{"formula": "a-In–Ga–Zn–O with cation ratio In:Ga:Zn = 2:1:3", "case": "O atom (bonded to 1 In, 1 Ga and 1 Zn; 3.30 Å from the defect) at interstitial H (charge -1; as a hydroxyl; nearest metals Zn at 2.5 Å, Zn at 2.6 Å, Zn at 2.6 Å, Ga at 2.7 Å and In at 2.7 Å)", "xc": "r²SCAN", "remark": "not checked against measurements; a learned potential made the glass; it may ionize in a larger cell; metals trap two of the electrons, and in HSE06 such forms are almost never as stable as charge +1; without the cell's charged background, about 0.2 eV higher per unit of positive charge; with the core hole its sign may differ", "initial-state O 1s core-level shift (CLS) from the mean O binding energy in the defect-free film [eV]": 0.10, "O 1s binding energy shift without final-state effects, relative to the same atom in the absence of the defect [eV]": 0.05}
{"formula": "wurtzite AlN", "case": "Pt_Al, total magnetic moment 3 μB for q = 0 and 2 μB for q = -1", "xc": "HISS", "remark": "such values missed their lab check", "vertical optical emission energy, conduction band to defect, charge 0 before capture [eV]": 2.74, "vertical absorption energy for exciting an electron from the defect at charge -1 to the conduction band [eV]": 4.04, "photon energy of vertical emission on hole capture at charge -1, if radiative [eV]": 2.58, "E_opt (vertical), hole photoionization to the valence band from charge 0 [eV]": 3.88}
{"formula": "α-GeSe", "case": "Au_Ge, Δμi = 0 for all elements, relative to the elemental phases", "xc": "HSE06", "remark": "not checked against measurements", "defect formation energy E^f for a mid-gap Fermi level [eV]": 0.68, "lowest-formation-energy charge state at midgap [e]": -1, "defect formation energy ΔHD,q (q = 0, EF = EV) [eV]": 1.23, "defect formation energy ΔHD,q (q = -1, EF = EV) [eV]": 1.36, "defect formation energy ΔHD,q (q = -3, EF = EV) [eV]": 3.89}
{"formula": "reaction of Ta(OH)2F3 with H2O to form Ta(OH)3F2 and HF in the gas phase", "xc": "transition-state theory with Eckart tunneling on CCSD(T)//ωB97X-D3(BJ)", "remark": "the same calculation in ωB97M-V missed its lab check on rates; its basis overbinds saddles with such heavy atoms, so the barrier is probably too low", "log₁₀ of the rate coefficient in cm³ molecule⁻¹ s⁻¹ at 100 °C in the high-pressure limit": -15.2, "log₁₀ of the rate coefficient in cm³ molecule⁻¹ s⁻¹ at 200 °C in the high-pressure limit": -14.6, "log₁₀ of the rate coefficient in cm³ molecule⁻¹ s⁻¹ at 300 °C in the high-pressure limit": -14.2, "log₁₀ of the rate coefficient in cm³ molecule⁻¹ s⁻¹ at 400 °C in the high-pressure limit": -13.9}
{"formula": "α-cristobalite SiO2(101) surface with 4.9 single silanol groups/nm²", "case": "reaction O-Al(iBu)2* + H → O-Al(iBu)* + isobutane (ligand's removal by a hydrogen atom; following O-H* + Al(iBu)3 → O-Al(iBu)2* + isobutane; the grafted Al is bonded to one O and one OH of the surface), simulation box cross-sectional area: 1.63 nm2", "xc": "HSE06-D3(BJ)//r2SCAN+rVV10", "remark": "not checked against measurements; a lower path may exist", "barrier height ΔE‡ referenced to the adsorbed reactant state [eV]": 0.70, "barrier height measured from the separated reactants [eV]": 0.75, "activation barrier for the reverse reaction, starting from the adsorbed products [eV]": 1.87, "overall activation energy (maximum energy increase from any state to any later state, including desorption) [eV]": 0.75}
{"formula": "HfO2/SiO2 on Si0.75Ge0.25(001) strained to Si", "case": "O atom (bonded to 2 Si at 1.66 Å with an angle of 165°; 3.2 Å from the defect's centre; 2.8 Å into the amorphous SiO2 from the SiO2/HfO2 interface nearest the channel's lower face) at a Si dangling bond (backed by two Ge and one Si) with added F (charge 0; at the Si0.75Ge0.25/SiO2 interface at the channel's lower face) in a stack", "xc": "HSE06 ΔSCF", "remark": "atoms' shifts narrowly missed their lab check; one small model of the interface; the alloy is an ordered stand-in", "O 1s core-level shift relative to the mean binding energy inside the defect-free amorphous SiO2 on the channel's upper face [eV]": 0.46}
{"formula": "amorphous Ga-Zn oxide (Ga:Zn = 2:1)", "case": "O atom (bonded to 2 Ga and 1 Zn at 1.82 to 1.95 Å), defect-free, quenched sample 3", "xc": "LAK on r2SCAN geometries", "remark": "such values missed their lab check; a learned potential made the glass", "electric quadrupole coupling constant C_Q of the O-17 nucleus [MHz]": 4.57}
{"formula": "InP", "sg": "F-43m", "case": "interstitial Cu at the perfect screw dislocation, Burgers vector 1/2⟨110⟩, line along ⟨110⟩, core structure: glide set, reconstructed with a double period, one defect per 16.7 Å of line", "xc": "HSE06 on r2SCAN geometries", "remark": "the same calculation in r2SCAN missed its lab check in Si; the core shifts or is rebuilt, so it depends on the defects' spacing", "binding energy to the dislocation (positive = attractive) at a Fermi level 0.55 eV above the VBM [eV]": 0.87, "binding energy to the dislocation (positive = attractive) at a Fermi level 1.25 eV above the VBM [eV]": 1.21}
{"formula": "rutile GeO2", "sg": "P42/mnm", "case": "Ag_Ge, charge 0, spin 1/2, about D2h symmetry, nucleus: O with 2 Ge at 1.86 to 1.90 Å and 1 Ag at 1.97 Å, 1.97 Å from the atom with the most spin, mean of 4 alike", "xc": "HSE06", "l = 1 component of the spin population in the atom's PAW sphere [electrons]": 0.033}
{"formula": "reaction Ni(EtCp)2* + H* → Ni(EtCp)* + EtCpH* on Ni(111)", "case": "EtCpH: 1-ethylcyclopentadiene", "xc": "RPBE//rev-vdW-DF2", "remark": "the path may rise further; only an estimate, as no saddle converged", "activation energy relative to the separately adsorbed reactants [eV]": 0.63}
{"formula": "Ge", "sg": "Fd-3m", "case": "interstitial Na at the 30° Shockley partial, Burgers vector 1/6⟨112⟩, line along ⟨110⟩, glide plane (111), core structure: glide set, with its core atoms paired along the line, one defect per 16.1 Å of line", "xc": "HSE06 on r2SCAN geometries", "remark": "the same calculation in r2SCAN missed its lab check in Si; an electronic state is unsure", "binding energy to the dislocation (positive = attractive) at a Fermi level 0.11 eV above the VBM [eV]": 1.34, "binding energy to the dislocation (positive = attractive) at a Fermi level 0.61 eV above the VBM [eV]": 1.34}
{"formula": "clean α-Al2O3(1-102) surface", "case": "etch step CH3Cl(g) → CH3 (on 1 O) + Cl (on 1 Al) (CH3Cl breaking its C-Cl bond), simulation box with 1.22 nm² in-plane area", "xc": "HSE06-D3(BJ)//r2SCAN+rVV10", "calculated thin-slab bandgap (before the etch step, surface states included) [eV]": 5.74, "highest occupied level of the slab relative to the vacuum level before reaction [eV]": -7.38, "vacuum-referenced lowest unoccupied eigenvalue of the slab prior to the step [eV]": -1.64, "calculated band gap of the thin slab at the transition state, including surface states [eV]": 4.76, "calculated band gap of the thin slab with adsorbed products, including surface states [eV]": 5.31}
{"formula": "a-In–Ga–Zn–O with cation ratio In:Ga:Zn = 1:3:2", "case": "O atom (bonded to 2 Ga and 1 Zn at 1.84 to 2.10 Å), defect-free, melt-quenched sample 8", "xc": "r2SCAN with semicore states", "remark": "such values missed their lab check; a learned potential made the glass", "electric quadrupole coupling constant C_Q of the O-17 nucleus [MHz]": 3.42}
{"formula": "amorphous In-Ga-Zn oxide (In:Ga:Zn = 3:2:1)", "case": "O atom (bonded to 3 In, 1 Ga and 1 Zn; 3.91 Å from the defect) at interstitial H (charge +1; as a hydroxyl; nearest metals Zn at 2.3 Å, Ga at 2.4 Å, In at 2.6 Å, Ga at 3.0 Å and In at 3.0 Å)", "xc": "HSE06 on r2SCAN geometries", "remark": "such values missed their lab check; a learned potential made the glass", "electric quadrupole coupling constant C_Q of the O-17 nucleus [MHz]": -2.97}
{"formula": "hydroxylated monoclinic HfO2(-111) with terminal and bridging OH densities of 2.3 and 2.3 nm⁻² respectively", "case": "band of the O-H stretch of hydrogen-bonded OH bonded to two Hf (one mode per cell) at the reacting site before the step OH* + MeSO3H → O3SMe* + H2O, computational cell 1.3 nm² in area", "xc": "PBEsol", "average interatomic distance in the bonds that stretch [Å]": 1.030}
{"formula": "amorphous ternary oxide containing gallium and zinc in a mole ratio of 1 to 5", "case": "Zn atom (bonded to 4 O; 3.15 Å from the defect) at an O vacancy (charge 0; the missing O was bonded to 1 Ga and 2 Zn; nearest metals Zn at 1.6 Å, Zn at 1.6 Å, Ga at 1.6 Å, Zn at 3.2 Å and Zn at 3.4 Å)", "xc": "HSE06 on r2SCAN geometries", "remark": "such values missed their lab check; a learned potential made the glass; the sign means little, as η is near 1", "⁶⁷Zn quadrupole coupling C_Q (eQV_zz/h) [MHz]": -23.1}
{"formula": "a-In–Ga–Zn–O with cation ratio In:Ga:Zn = 1:3:6", "case": "O atom (bonded to 1 Ga and 3 Zn; 3.45 Å from the defect) at interstitial H (charge -1; as H on metal; nearest metals Zn at 1.7 Å, Ga at 1.7 Å, Zn at 2.5 Å, Zn at 2.9 Å and Zn at 3.1 Å)", "xc": "LAK on r2SCAN geometries", "remark": "such values missed their lab check; a learned potential made the glass; usually not the lowest form at this charge", "electric quadrupole coupling constant C_Q of the O-17 nucleus [MHz]": 2.52}
{"formula": "hydrolysis of the Sn–O bond in the SnO2 cluster model SnF3-OSn(OH)3 by H2O in aqueous solution", "case": "3 extra explicit H2O, pure water, hydrolysis reaction", "xc": "ωB97M-V/SMD//B3LYP-D4", "remark": "this method missed its lab check; the metal has fewer neighbors than in many solids, so may react far more easily than its film; the metal may hold too few waters; ωB97M-V's barriers on metals are below measured ones; forms with a further bridge, which can be much lower, were left out", "largest free energy barrier at 25 °C measured from the reactants or any preceding minimum [kJ mol⁻¹]": 64.8, "per-bond log10 TST rate (rate in s⁻¹) in water alone at T = 25 °C": 1.4}
{"formula": "hexagonal La2O3", "case": "(Ge_La + Si_La) complex, charge -1, spin 1/2, about C1 symmetry, nucleus: O with 1 Ge at 1.91 Å and 3 La at 2.42 to 2.50 Å, 1.91 Å from the atom with the most spin", "xc": "r2SCAN on HSE06 geometries", "remark": "this charge is never the stable one; in a test radical the isotropic part was over 25% off the all-electron value", "isotropic ¹⁷O HFCC [MHz]": -10.4, "A_dip(¹⁷O) (A∥ = A_iso + 2A_dip) [MHz]": -7.63}
{"formula": "amorphous In2O3", "case": "O atom (neighbours In at 2.17 Å (which has 6 O), In at 2.18 Å (6 O), In at 2.29 Å (6 O), In at 2.37 Å (6 O)), defect-free, quenched sample 5, 1 eV broadening, energy scale calibrated to ZnO's measured peak", "xc": "LAK with a full core hole on r2SCAN geometries", "remark": "such values missed their lab check; a learned potential made the glass", "X-ray absorption onset E_onset at the O K edge (0.25 Mb criterion) [eV]": 531.04, "O K-edge XAS centroid (528–548 eV) [eV]": 538.07, "energy of the 1st of 2 peaks in the oxygen K-edge X-ray absorption spectrum [eV]": 532.9, "E_peak (O K-edge XAS, 2nd of 2 peaks) [eV]": 537.6}
{"formula": "a-InGaZnO4 (low density, 5.24 g/cc)", "case": "In atom (neighbours O at 2.06, 2.10, 2.15 and 2.16 Å; nearest metal Zn at 2.91 Å; 1.86 Å from the defect) at an O vacancy with one H 3.8 Å away (charge 0; as H on metal; the missing O was bonded to 1 In and 2 Zn; the metals nearest to the vacant site are Zn at 1.8 Å, In at 1.9 Å, Zn at 2.1 Å, Zn at 2.5 Å and Zn at 3.2 Å)", "xc": "HSE06 on r2SCAN geometries", "remark": "not checked against measurements; a learned potential made the glass; this method's Ga and In couplings were 30 to 70% too small in two measured radicals; the isotropic part lacks core polarization; this form is never the stable one in HSE06", "isotropic hyperfine interaction with the indium-115 nucleus [MHz]": 1049, "¹¹⁵In hyperfine coupling tensor principal component (smallest in magnitude) [MHz]": 993, "principal value of A(¹¹⁵In) with the second-largest magnitude [MHz]": 1000, "¹¹⁵In A-tensor principal value (largest by absolute value) [MHz]": 1155}
{"formula": "amorphous Ga-Zn oxide (Ga:Zn = 5:1)", "case": "Ga atom (bonded to 4 O; 3.90 Å from the defect) at an O vacancy (charge 0; the missing O was bonded to 3 Ga; nearest metals Ga at 1.3 Å, Ga at 1.4 Å, Ga at 3.0 Å, Ga at 3.2 Å and Ga at 3.5 Å)", "xc": "LAK on r2SCAN geometries", "remark": "such values missed their lab check; a learned potential made the glass; includes a lasting rearrangement of the glass", "nuclear quadrupole coupling constant C_Q of ⁷¹Ga [MHz]": -11.8}
{"formula": "La/Cl co-substituted polar orthorhombic Hf0.5Zr0.5O2, La at 6.25% of the cation sublattice and Cl at 3.12% of the anion sublattice", "case": "zero external stress, random alloy modelled by one Hf15Zr15La2O62Cl2 SQS", "xc": "LDA", "remark": "not checked against measurements", "a lattice parameter [Å]": 5.259, "unit-cell edge b [Å]": 5.058, "c lattice parameter [Å]": 5.070}
{"formula": "Ru(Me-amd)(CO)2 adsorbed on Ru(10-15) precovered with 23.6 B per nm²", "case": "1.69 nm² cell, Me-amd: N,N'-dimethylacetamidinate", "xc": "r2SCAN+rVV10//rev-vdW-DF2", "remark": "the same calculation in rev-vdW-DF2 missed its lab check on clean surfaces; the search may have missed a lower arrangement of the layer; it binds differently on the clean surface", "change in adsorbate binding energy from the clean surface (positive = weakened, negative = strengthened) [eV]": 0.50}
{"formula": "reaction of Al(CH3)2I with HI to form Al(CH3)I2 and CH4 in the gas phase", "xc": "ωB97M-V//ωB97X-D3(BJ)", "Eckart tunnelling factor κ at 100 °C for the highest TS": 1.4, "Eckart tunnelling factor κ at 200 °C for the highest TS": 1.2, "Eckart tunnelling factor κ at 300 °C for the highest TS": 1.1, "Eckart tunnelling factor κ at 400 °C for the highest TS": 1.1}
{"formula": "As vacancy near the heterointerface of Al0.25Ga0.75As grown pseudomorphically on GaAs(001)", "case": "in the Al0.25Ga0.75As, 7.8 Å away from interface 2, site bonded to 1 aluminum and 3 gallium atoms", "xc": "HISS", "remark": "one site in one model; not converged with the cell's size; the same calculation in HSE06 missed its lab check", "thermodynamic charge transition level ε(-1/-3) referenced to the GaAs valence band maximum [eV]": 1.33}
{"formula": "interstitial H in non-crystalline SnO2", "case": "mean across sites", "xc": "r²SCAN", "remark": "a learned potential made the glass; not checked against measurements; only 6 of 18 sites gave a value; in r2SCAN it would probably ionise first at some sites", "lowest barrier for a single H hop between metal atoms, charge state -1 [eV]": 0.79}
{"formula": "Ru2Al3", "sg": "I4/mmm", "case": "randomly placed Cl atoms on Al sites, concentration 10% on the aluminum sublattice, 6.0 per 100 sites overall, frozen ions, orientationally averaged", "xc": "r2SCAN + Kubo-Greenwood on PBEsol geometries", "ρ0 [μΩ·cm]": 264, "ratio of residual resistivity ρ0 to defect content [μΩ cm per % of sites]": 44}
{"formula": "clean molybdenum (110) surface", "case": "ordered monolayer of the alcohol C8H18O (R-OH → RO* + ½ H2, R = octyl), areal density 4.77 nm⁻², 1-molecule supercell", "xc": "rev-vdW-DF2", "remark": "this kind of calculation missed its lab check", "ML thickness (top atom of uncoated substrate to top atom of film, leaving out H) [Å]": 10.0}
{"formula": "Al7BN8", "sg": "Cm", "case": "Ni_i, chemically ordered alloy", "xc": "DD-RSH-CAM", "remark": "a lower state may be missing; less sure for a partly filled d or f shell; a charge may not be stable; the carriers may be the host's own; this method missed its lab check", "(-/0) thermodynamic transition level above the valence band edge [eV]": 5.20, "(-/0) thermodynamic transition level below the conduction band edge [eV]": 0.70, "(2-/-) thermodynamic transition level above the valence band edge [eV]": 5.37, "(2-/-) thermodynamic transition level below the conduction band edge [eV]": 0.53}
{"formula": "Mo3Si", "sg": "Pm-3n", "case": "vacancy-mediated migration of La, substitutional on the Mo site, paired with V_Mo", "xc": "optB86b-vdW on r2SCAN geometries", "remark": "not checked against measurements", "vacancy–solute binding energy, positive for attraction [eV]": 2.96}
{"formula": "AlF3", "case": "recoiling F atom, 176-atom α-AlF3 supercell at 0 K, 2-fold Al-coordinated recoil atom, direction ≈ [0001] + 3°, 54° to the nearest bond, b = 0.8 Å for the F atom 4.1 Å ahead", "xc": "r2SCAN molecular dynamics", "maximum kinetic energy of any atom other than the PKA at a recoil energy of 11.9 eV [eV]": 1.2, "maximum kinetic energy of any atom other than the PKA at a recoil energy of 14.3 eV [eV]": 1.3, "maximum kinetic energy of any atom other than the PKA at a recoil energy of 15.7 eV [eV]": 1.4, "maximum kinetic energy of any atom other than the PKA at a recoil energy of 17.2 eV [eV]": 1.5}